- Sr2Sc2Si2O (I4/mmm), on the lattice of Ca2Sc2Si2O: r2SCAN nearest-neighbor distance averaged over all atoms 2.501 angstrom, avg. 1NN shell distance (Sr site) 2.678 angstrom
- LiFeF$_4$ (No. 65), +1.6% [100] uniaxial strain, lateral dimensions fixed: HSE06 nearest-neighbor distance averaged over all atoms 1.945 angstrom, smallest first-neighbour distance of iron 1.884 angstrom, longest Fe bond length in the first coordination shell 1.984 angstrom
- SrSnSeO6 (P312), on the lattice of SrSnTeO6: r2SCAN nearest-neighbor distance averaged over all atoms 1.953 angstrom, avg. NN distance at the Se site (6 neighbors) 1.838 angstrom
- TiCuIn (No. 186), at the lattice parameters of HfCuIn: r2SCAN nearest-neighbor distance averaged over all atoms 2.663 angstrom, avg. NN distance at the Ti site (14 neighbors) 3.095 angstrom
- MgTiAu$_2$Si$_2$ (No. 187), at the lattice parameters of MgScAu$_2$Si$_2$: r2SCAN nearest-neighbor distance averaged over all atoms 2.601 angstrom, avg. NN distance at the Ti site (14 neighbors) 2.991 angstrom
- YTiNi$_4$Ga$_2$ (No. 187), at the lattice parameters of YScNi$_4$Ga$_2$: r2SCAN nearest-neighbor distance averaged over all atoms 2.501 angstrom, avg. NN distance at the Ti site (14 neighbors) 2.801 angstrom
- LiSeSbS (No. 6), +1.5% [001]/[010] shear strain: PBEsol nearest-neighbor distance averaged over all atoms 2.549 angstrom, smallest first-neighbour distance of antimony 2.387 angstrom, longest Sb bond length in the first coordination shell 2.387 angstrom
- kotulskite (PdTe) (No. 194), -2.25% [0001] uniaxial strain, lateral dimensions fixed: r2SCAN nearest-neighbor distance averaged over all atoms 2.793 angstrom, smallest first-neighbour distance of palladium 2.793 angstrom, longest Pd bond length in the first coordination shell 2.803 angstrom
- ZnNbPt$_2$ (No. 123), at the lattice parameters of MgNbPt$_2$: r2SCAN nearest-neighbor distance averaged over all atoms 2.764 angstrom, avg. NN distance at the Zn site (12 neighbors) 2.784 angstrom
- ZrHf$_2$TaN$_4$ (No. 10), at the lattice parameters of ZrTi$_2$TaN$_4$: r2SCAN nearest-neighbor distance averaged over all atoms 2.171 angstrom, avg. NN distance at the Hf site (6 neighbors) 2.173 angstrom
- Ta$_7$Pt (No. 139), -1.5% [100] uniaxial strain, lateral dimensions fixed: r2SCAN nearest-neighbor distance averaged over all atoms 2.789 angstrom, smallest first-neighbour distance of platinum 2.807 angstrom, longest Pt bond length in the first coordination shell 2.833 angstrom
- Cs2Au6Se3S (Cm), on the lattice of Fr2Au6Se3S: PBEsol nearest-neighbor distance averaged over all atoms 2.609 angstrom, avg. NN distance at the Cs site (18 neighbors) 3.995 angstrom
- MgInZr8Ag2 (I4/mmm), on the lattice of MgInZr8Cu2: r2SCAN nearest-neighbor distance averaged over all atoms 3.038 angstrom, avg. NN distance at the Ag site (12 neighbors) 3.039 angstrom
- IrAgIn2 (Pmmm), on the lattice of IrRhIn2: r2SCAN nearest-neighbor distance averaged over all atoms 2.773 angstrom, avg. NN distance at the Ag site (14 neighbors) 2.994 angstrom
- AgInSn$_2$ (No. 123), +4.5% [100]/[001] shear strain: r2SCAN nearest-neighbor distance averaged over all atoms 3.087 angstrom, smallest first-neighbour distance of silver 3.015 angstrom, longest Ag bond length in the first coordination shell 3.304 angstrom
- berndtite (SnS$_2$) (No. 164), +1.5% [11$\bar{2}$0]/[1$\bar{1}$00] shear strain: r2SCAN+D3(BJ) nearest-neighbor distance averaged over all atoms 2.558 angstrom, smallest first-neighbour distance of sulfur 2.558 angstrom, longest S bond length in the first coordination shell 2.580 angstrom
- CdPbF$_6$ (No. 148), at the lattice parameters of CdRhF$_6$: r2SCAN nearest-neighbor distance averaged over all atoms 2.079 angstrom, avg. NN distance at the Pb site (6 neighbors) 2.062 angstrom
- Na$_3$Sr$_3$AsSb$_2$ (No. 189), at the lattice parameters of Na$_3$Ba$_3$AsSb$_2$: HSE06 nearest-neighbor distance averaged over all atoms 3.265 angstrom, avg. NN distance at the Sr site (11 neighbors) 3.723 angstrom
- MgZnSe$_2$ (No. 160), +3% (0001) biaxial strain, out-of-plane dimension fixed: r2SCAN nearest-neighbor distance averaged over all atoms 2.524 angstrom, smallest first-neighbour distance of magnesium 2.584 angstrom, longest Mg bond length in the first coordination shell 2.610 angstrom
- IrPSe (No. 31), at the lattice parameters of IrPTe: r2SCAN nearest-neighbor distance averaged over all atoms 2.443 angstrom, avg. NN distance at the Se site (4 neighbors) 2.585 angstrom
- BaPtZnIn (No. 160), +1.5% [0001] uniaxial strain, lateral dimensions fixed: r2SCAN nearest-neighbor distance averaged over all atoms 2.891 angstrom, smallest first-neighbour distance of platinum 2.602 angstrom, longest Pt bond length in the first coordination shell 2.829 angstrom
- LaMgAg$_2$In$_2$ (No. 164), at the lattice parameters of SrMgAg$_2$In$_2$: r2SCAN nearest-neighbor distance averaged over all atoms 2.934 angstrom, avg. NN distance at the La site (14 neighbors) 3.610 angstrom
- alpha-AlAsO$_4$, +1.5% (0001) biaxial strain, out-of-plane dimension fixed: HSE06 nearest-neighbor distance averaged over all atoms 1.682 angstrom, smallest first-neighbour distance of aluminum 1.748 angstrom, longest Al bond length in the first coordination shell 1.751 angstrom
- Al$_3$PAs$_2$ (No. 156), +2.4% (0001) biaxial strain, out-of-plane dimension fixed: r2SCAN nearest-neighbor distance averaged over all atoms 2.443 angstrom, smallest first-neighbour distance of arsenic 2.475 angstrom, longest As bond length in the first coordination shell 2.484 angstrom